Computed values

[rev-vdW-DF2] solid In2(C7H17N2O)2(Me)4 (C7H17N2O has SMILES CN(C)CC([O-])CN(C)C), molecular crystal, space group P-1, 1 formula unit per primitive cell, an ordered model of a disordered crystal (remark: this method missed its lab check on differences between like compounds; melting and decomposition are ignored; this method overstates metal-organics' vapor pressures, on average over tenfold; a very soft mode may overstate the entropy and pressure; this functional's sublimation energies depend on the pseudopotentials): log10 VP (Pa, 25 °C) = -6.9, log10 VP (Pa, 150 °C) = 0.3, log10 VP (Pa, 200 °C) = 2.1, log10 VP (Pa, 250 °C) = 3.5, temperature at which the vapour pressure of the solid reaches 1 Torr = 475 K
[ωB97M-V//ωB97X-D3(BJ)] gaseous Al(allyl)3, name: tris(allyl)aluminium: C 2p character of the orbital vacated on vertical ionization = 88 %, Al 3p character of the orbital vacated on vertical ionization = 5 %, root-mean-square (RMS) radius of the orbital from which the electron is removed in vertical ionization = 3.0 Å
[r2SCAN] oxygen interstitial defect in a-In-Zn-O, In/Zn = 5/1, at a site where it rests at charge 0 as a peroxide ion, with O bonded to Zn at 2.05 Å, In at 2.30 Å, In at 2.37 Å, and O bonded to In at 2.12 Å, In at 2.23 Å, In at 2.39 Å, Fermi level at the conduction band minimum, against ½O2 (remark: a learned potential made the glass; not checked against measurements, and a related check on crystals missed; one site in one model; in a larger cell the conduction band may take its electrons): formation energy of the defect in the -2 charge state = 0.25 eV
[r2SCAN-D4//ωB97X-D3(BJ)] gas-phase abstraction Ir(MeCp)(cod) + CH3 → Ir(cyclo[CH2CH2CHCHCH2CHCHCH])(MeCp) + CH4, cod: 1,5-cyclooctadiene (remark: the same calculation in ωB97M-V missed its lab check on activation energies): 298 K activation enthalpy for the doublet channel measured from the separated-reactant asymptote = 18.1 kJ mol⁻¹
[a collision-limit estimate on PBE0-D3(BJ)] gas-phase reaction Ir(CO)3(NO) → Ir(CO)3 + NO (remark: not checked against measurements): log10 of an upper bound on the high-pressure rate constant in s⁻¹ at 200 °C = -1.1, log10 of an upper bound on the high-pressure rate constant in s⁻¹ at 300 °C = 2.5, log10 of an upper bound on the high-pressure rate constant in s⁻¹ at 400 °C = 5.0
[r2SCAN with HSE06 band edges] cubic Sc2O3 (space group Ia-3), interstitial Cr (remark: a lower state may be missing; less sure for a partly filled d or f shell; a charge may not be stable; the host's gap may be too narrow): (2+/+) CTL above the VBM = 3.41 eV, (2+/+) CTL below the CBM = 2.28 eV
[r2SCAN with a full core hole] amorphous In-Zn oxide (In:Zn = 1:3), O atom (neighbours Zn at 1.95 Å (which has 4 O), Zn at 1.98 Å (4 O), In at 2.08 Å (6 O), In at 2.08 Å (6 O)), defect-free, quenched sample 3, 1 eV broadening, energy scale calibrated to ZnO's measured peak (remark: such values missed their lab check; a learned potential made the glass): oxygen K-edge photoabsorption onset (defined by σ reaching 0.25 Mb) = 532.18 eV, intensity-weighted mean energy of the O K-edge absorption (528–548 eV) = 538.78 eV, O K-edge XAS peak position (only peak) = 537.9 eV
[r2SCAN] In-Ga-Zn oxide (amorphous, 4:2:3 metal atomic ratio), O atom (bonded to 2 In and 1 Zn; to 3 In without the defect; 1.58 Å from the defect) at interstitial H (charge -1; as a hydroxyl; nearest metals In at 2.6 Å, In at 2.7 Å, In at 2.8 Å, In at 2.8 Å and Zn at 3.1 Å) (remark: not checked against measurements; a learned potential made the glass; it may ionize in a larger cell; metals trap two of the electrons, and in HSE06 such forms are almost never as stable as charge +1; includes a lasting rearrangement of the glass; without the cell's charged background, about 0.2 eV higher per unit of positive charge; with the core hole its sign may differ): initial-state O 1s binding energy relative to the average for oxygen in the defect-free film = -0.56 eV, O 1s BE shift (initial state only, same atom, defective minus pristine) = -0.16 eV
[transition-state theory on optB88-vdW//r2SCAN+rVV10] bare TiN(100), reaction SiH3(nBu) → SiH2(nBu)* + H* (SiH3(nBu) = butylsilane), 1.16 nm² cell, gas at 10 Pa (remark: r2SCAN+rVV10 missed its lab check on sticking probabilities): Arrhenius activation energy at 250 °C, relative to the adsorbed state = 0.86 eV, log k (base 10, k in s⁻¹) for the surface reaction from the adsorbed state at 250 °C = 6.1, common logarithm of the rate coefficient for the reverse process (per second) at 250 °C = 9.0, log10 of the reaction probability at 250 °C = -4.2
[transition-state theory with Eckart tunneling on PW6B95-D3(BJ)//ωB97X-D3(BJ)] IrF₆ + CH₃CH(CH₃)OH → Ir(CH₃CH(CH₃)O)F₅ + HF (protonolysis, gas phase) (remark: the same calculation in ωB97M-V missed its lab check on rates; strong spin-orbit coupling is left out): log10 rate constant (cm3 molecule-1 s-1, 100 °C, high-P limit) = -25.0, log10 rate constant (cm3 molecule-1 s-1, 200 °C, high-P limit) = -22.5, log10 rate constant (cm3 molecule-1 s-1, 300 °C, high-P limit) = -20.8, log10 rate constant (cm3 molecule-1 s-1, 400 °C, high-P limit) = -19.6
[DD-PBE0] Cl on O's site in amorphous In-Ga oxide (In:Ga = 1:1), at an O site originally bonded to Ga at 1.83 Å, In at 2.09 Å, In at 2.10 Å, Fermi level at the conduction band minimum, against ½Cl2 and ½O2 (remark: a learned potential made the glass; not checked against measurements; one site in one model): formation energy of the defect in the +1 charge state = 2.57 eV
[BEEF-vdW on rev-vdW-DF2 geometries] bare Cu2O(111), ordered monolayer of the carboxylic acid C3H6O2 (R-COOH → RCOO* + H*, R = ethyl, H* on a surface anion) (remark: not checked against measurements; a non-stoichiometric surface may be more stable; a small difference, which magnifies errors; at one density or more, not every molecule is bonded to the surface; at one density or more, protons moved, so the layer isn't quite the equation's product; at one density or more, includes a rearrangement of the surface): differential reaction energy per molecule from 3.23 to 4.84 molecules/nm² (negative = favorable) = -0.7 eV
[vdW-DF2] Mo(NtBu)2(NMe2)2 adsorbed on bare Mo(110), coverage 0.65 per nm², reacted: split into MoC10H24N3 (on Mo) and C2H6N (on Mo), 1 Mo-N bond opened (remark: the same calculation in r2SCAN+rVV10 missed its lab check; other products may be lower): E_ads for reactive adsorption from the gas phase (negative if exothermic) = -3.43 eV
[r2SCAN] zinc-blende Si₀.₅Ge₀.₅, Hᵢ center, an ordered alloy, net spin 0 μB at charge +1 and 1 μB at charge 0, in a metastable form at charge 0 (remark: one charge is never the lowest (negative U)): generalized coordinate change ΔQ, charge states +1/0 = 0.84 amu^½ Å, peak atomic displacement for the +1/0 charge-state pair = 0.04 Å
[r2SCAN] molecule of O₂ occupying an interstice in an amorphous oxide of Ga and Zn in the atomic ratio 2:1, at a site beside a void where it rests at charge 0 as a triplet O2 molecule, with O bonded to Zn at 2.44 Å, and O bonded to no metal (remark: a learned potential made the glass; not checked against measurements, and a related check on crystals missed; one site in one model): correlation energy U including structural relaxation = 0.11 eV
[HSE06] wurtzite Al0.75Sc0.25N with As on 8.33% of the anion sites, stress-free, one quasi-random Al36Sc12N44As4 cell (remark: the same calculation in r2SCAN+rVV10 missed its lab check): kt² = 13.8 %
[rev-vdW-DF2] Nb (single atom) / free-standing pristine 1L 1H-NbS₂, where it lands (remark: the same calculation in r2SCAN+rVV10 missed its lab check): perpendicular distance from the mid-plane of the sheet = 2.28 Å
[HSE06] silicon dangling bond with two N neighbors and one O neighbor, near the interface between Si(001) and Si₄O₅N₂, 4.1 Å into the amorphous Si4O5N2 from interface 1 (remark: one site in one model; one charge is only metastable; this method missed its lab check): vertical charge transition level above the Si VBM (charge -1 → 0) = 0.06 eV, reorganization energy in the final charge state, q = -1 → 0 = 1.25 eV, offset ΔQ of the potential energy minima in the configuration coordinate diagram, 0/-1 = 2.3 amu^½ Å
[transition-state theory with Eckart tunneling on ωB97M-V//ωB97X-D3(BJ)] Sn(CH₃)₄ + SiH₄ → Sn(SiH₃)(CH₃)₃ + CH₄ (silylation, gas phase) (remark: not checked against measurements): log10 rate constant (cm3 molecule-1 s-1, 100 °C, high-P limit) = -50.3, log10 rate constant (cm3 molecule-1 s-1, 200 °C, high-P limit) = -42.4, log10 rate constant (cm3 molecule-1 s-1, 300 °C, high-P limit) = -37.0, log10 rate constant (cm3 molecule-1 s-1, 400 °C, high-P limit) = -33.2
[rev-vdW-DF2] lone platinum adatom on suspended monolayer 1H-TaS₂ with a tantalum monovacancy, at the transition state for passing through: E_def of the sheet = 0.57 eV
[rev-vdW-DF2//r2SCAN+rVV10] I-covered Cu(110) at a coverage of 11.2 I atoms/nm², starting from the clean surface, reaction 1/2 I2(g) → I(surface), 0.72 nm² cell (remark: r2SCAN+rVV10 missed its lab check; a rebuilt layer, which a real surface needn't reach): mean ΔE_rxn from zero up to this coverage = -1.19 eV, average reaction energy from 8.4 per nm² to this coverage = -0.42 eV
[r2SCAN] In-Ga-Zn oxide (amorphous, 1:1:2 metal atomic ratio), Zn atom (bonded to 4 O; 2.56 Å from the defect) at interstitial H (charge +1; as a hydroxyl; nearest metals Zn at 2.6 Å, In at 2.6 Å, In at 2.8 Å, Zn at 2.8 Å and Ga at 3.0 Å) (remark: not checked against measurements; a learned potential made the glass; without the cell's charged background, about 0.2 eV higher per unit of positive charge; with the core hole its sign may differ): initial-state Zn 1s binding energy relative to the average for zinc in the defect-free film = 0.16 eV, Zn 1s BE shift (initial state only, same atom, defective minus pristine) = 0.15 eV
[LAK on r2SCAN geometries] In-Ga-Zn oxide (amorphous, 1:3:2 metal atomic ratio), H atom (neighbours Ga at 1.58 Å (which has 3 O); nearest O at 2.54 and 2.62 Å) at interstitial H (charge -1; as H on metal; nearest metals Ga at 1.6 Å, Ga at 2.5 Å, Zn at 2.8 Å, Zn at 2.9 Å and Zn at 3.4 Å) (remark: such values missed their lab check, which had only other elements; a learned potential made the glass; usually not the lowest form at this charge; includes a lasting rearrangement of the glass): ²H quadrupolar coupling constant (C_Q) = 0.071 MHz, quadrupolar asymmetry parameter η_Q = 0.09
[harmonic transition-state theory on optB88-vdW//rev-vdW-DF2] conversion of NH* + O* to OH* + N* over PtSi(011) with Si termination (b the shortest axis, c the longest) (remark: the same calculation in rev-vdW-DF2 missed its lab check on barriers; the surface itself rearranges; the barrier may be too low, as DFT didn't follow the whole path): log10(k_f/s⁻¹) at 200 °C, per site at unit coverages = 0.4, log10(k_f/s⁻¹) at 300 °C, per site at unit coverages = 2.6, log10(k_f/s⁻¹) at 400 °C, per site at unit coverages = 4.2, log₁₀(k_−1/s⁻¹), reverse step, per site with θ = 1 for each reacting adsorbate, T = 300 °C = 4.3